Calculated properties

Mn$_{3}$O$_{2}$F$_{4}$ in C2 / r²SCAN+U / nearest neighbours (Mn–O): 1.84 Å / nearest neighbours (Mn–F): 1.99 Å
NaRaH3 in Pm-3m / r²SCAN shifted to the HSE06 gap / refractive index at long wavelengths: 1.96 / electronic permittivity: 3.82 / refractive index at 589 nm: 2.03 / Abbe number: 16 / onset of direct absorption at 1 per μm: 3.95 eV / calculated onset above band gap: 0.76 eV
Pd$_{2}$Ni$_{2}$TiHf$_{2}$As$_{4}$ in Pm / HSE06 / calculated band gap with spin-orbit coupling: 0.00 eV
Re$_{6}$Eu$_{2}$S$_{11}$ in R$\bar{3}$c / r²SCAN shifted to the HSE06 gap / calculated onset above band gap: 0.17 eV / onset of direct absorption at 10 per μm: 2.28 eV / direct absorption at 589 nm: 0.00 per μm / efficiency of an ideal solar cell 0.5 μm thick by direct absorption: 17.0 %
Ir$_{2}$RhNb in P4/mmm / r²SCAN / nearest neighbours (Nb–Ir): 2.75 Å / nearest neighbours (Rh–Ir): 2.75 Å
Ca4Pt2AgAu in R-3m / r²SCAN / states at the Fermi level: 0.50 per eV per atom
Al$_{3}$AgSr$_{2}$Ge$_{4}$ in P$\bar{4}$m2 / r²SCAN / interband ε2 (3 eV): 19 / interband ε2 (5 eV): 5.9
Zn$_{2}$CuNi in Cmmm / r²SCAN / width of hyperbolic range: 0.00 eV / mean interband ε2 from 800 to 2500 nm: 22